Simulation summary

When Zr2OS3 (space group C2/m) is calculated with r2SCAN shifted to the HSE06 gap, the refractive index at 589 nm (at 26° from a) is 2.89, the refractive index at 589 nm (along b) is 3.16 and the refractive index at 589 nm (at 53° from c) is 3.31.

We ran r2SCAN shifted to the HSE06 gap on CsY2Ag3S5 (space group Cmcm, no. 63) and found that its refractive index at 589 nm (along a) is 2.58, its refractive index at 589 nm (along b) is 2.60 and its refractive index at 589 nm (along c) is 2.68.

When CmS2Br2 (space group C2/m, no. 12) is calculated with r2SCAN+rVV10 shifted to the HSE06 gap, the refractive index at 589 nm (along b) is 2.09, the refractive index at 589 nm (at 27° from c) is 2.16 and the refractive index at 589 nm (at 46° from a) is 2.29.

When RbU2O5F (space group P4/mmm, no. 123) is calculated with r2SCAN+U shifted to the HSE06 gap, the refractive index at 589 nm (across c) is 2.04 and the refractive index at 589 nm (along c) is 1.85.

We ran r2SCAN shifted to the HSE06 gap on NaTbP2S6 (space group P-1, no. 2) and found that its refractive index at 589 nm (at 48° from b) is 2.28, its refractive index at 589 nm (at 38° from a) is 2.37 and its refractive index at 589 nm (at 37° from c) is 2.50.

When RbTlMoS4 (space group Cmcm, no. 63) is calculated with r2SCAN+rVV10 shifted to the HSE06 gap, the refractive index at 589 nm (along a) is 2.95, the refractive index at 589 nm (along b) is 2.87 and the refractive index at 589 nm (along c) is 3.19.

We ran r2SCAN+U shifted to the HSE06 gap on FeTi2O5 (space group Cmcm) and found that its refractive index at 589 nm (along a) is 2.40, its refractive index at 589 nm (along b) is 2.58 and its refractive index at 589 nm (along c) is 2.49.

We ran r2SCAN+U shifted to the HSE06 gap on AcNiTcO6 (space group P312) and found that its refractive index at 589 nm (across c) is 3.12 and its refractive index at 589 nm (along c) is 3.02.

When BiCdInS4 (space group Imma, no. 74) is calculated with r2SCAN+rVV10 shifted to the HSE06 gap, the refractive index at 589 nm (along a) is 3.02, the refractive index at 589 nm (along b) is 2.98 and the refractive index at 589 nm (along c) is 3.01.

When C12H24N2O2 (space group P21/c, no. 14) is calculated with r2SCAN+rVV10 shifted to the HSE06 gap, the refractive index at 589 nm (at 20° from a) is 1.61, the refractive index at 589 nm (at 30° from c) is 1.62 and the refractive index at 589 nm (along b) is 1.64.

When IrTe8I5 (space group P-1, no. 2) is calculated with r2SCAN+rVV10 shifted to the HSE06 gap, the refractive index at 589 nm (nearly perpendicular to the bc plane) is 4.70, the refractive index at 589 nm (at 39° from b) is 4.65 and the refractive index at 589 nm (at 27° from c) is 5.36.

When PbAlOsO6 (space group P312, no. 149) is calculated with r2SCAN shifted to the HSE06 gap, the refractive index at 589 nm (across c) is 2.83 and the refractive index at 589 nm (along c) is 2.76.

We ran r2SCAN+rVV10 shifted to the HSE06 gap on Tl3PrPm2Te6 (space group C2/m, no. 12) and found that its refractive index at 589 nm (along b) is 3.53, its refractive index at 589 nm (along a) is 3.53 and its refractive index at 589 nm (perpendicular to the ab plane) is 3.54.

We ran r2SCAN shifted to the HSE06 gap on RaSrAl4O8 (space group Imm2, no. 44) and found that its refractive index at 589 nm (along a) is 1.69, its refractive index at 589 nm (along b) is 1.70 and its refractive index at 589 nm (along c) is 1.68.

When C11H13N3O3 (space group P-1) is calculated with r2SCAN+rVV10 shifted to the HSE06 gap, the refractive index at 589 nm (at 34° from c) is 1.67, the refractive index at 589 nm (at 29° from b) is 1.70 and the refractive index at 589 nm (at 33° from a) is 1.87.

When Li3Pu2Cl8 (space group P-1, no. 2) is calculated with r2SCAN shifted to the HSE06 gap, the refractive index at 589 nm (at 34° from b) is 1.73, the refractive index at 589 nm (at 40° from c) is 1.94 and the refractive index at 589 nm (at 36° from a) is 1.94.

When C12H11BrN2O (space group P-1, no. 2) is calculated with r2SCAN+rVV10 shifted to the HSE06 gap, the refractive index at 589 nm (at 45° from b) is 1.69, the refractive index at 589 nm (at 35° from a) is 1.84 and the refractive index at 589 nm (at 41° from c) is 1.98.

When Rb3TlV2Cl9 (space group C2/m, no. 12) is calculated with r2SCAN+U+rVV10 shifted to the HSE06 gap, the refractive index at 589 nm (at 35° from a) is 1.78, the refractive index at 589 nm (along b) is 1.87 and the refractive index at 589 nm (at 35° from c) is 1.89.

We ran r2SCAN shifted to the HSE06 gap on YBiSn2O7 (space group Imma, no. 74) and found that its refractive index at 589 nm (along a) is 2.15, its refractive index at 589 nm (along b) is 2.18 and its refractive index at 589 nm (along c) is 2.17.

We ran r2SCAN shifted to the HSE06 gap on GaAsO3 (space group R3m, no. 160) and found that its refractive index at 589 nm (across c) is 1.97 and its refractive index at 589 nm (along c) is 1.93.

We ran r2SCAN+rVV10 shifted to the HSE06 gap on RbK2Au3Sb2 (space group R-3m, no. 166) and found that its refractive index at 589 nm (across c) is 4.55 and its refractive index at 589 nm (along c) is 4.58.

We ran r2SCAN+U shifted to the HSE06 gap on Ni2Si(P2O7)2 (space group C2/c, no. 15) and found that its refractive index at 589 nm (at 26° from c) is 1.62, its refractive index at 589 nm (at 40° from a) is 1.64 and its refractive index at 589 nm (along b) is 1.65.

We ran r2SCAN+rVV10 shifted to the HSE06 gap on K2UGeS4 (space group P2/m, no. 10) and found that its refractive index at 589 nm (perpendicular to the ab plane) is 2.26, its refractive index at 589 nm (along a) is 2.57 and its refractive index at 589 nm (along b) is 2.69.

We ran r2SCAN+rVV10 shifted to the HSE06 gap on MgCd2I6 (space group C2/m, no. 12) and found that its refractive index at 589 nm (at 38° from c) is 2.22, its refractive index at 589 nm (along b) is 2.26 and its refractive index at 589 nm (at 52° from a) is 2.27.